Calculated properties

Mo2W2Ir2PtAg [Pmm2], superlattice with 1/1 periodicity; SG4; calculated bandgap: 0.00 eV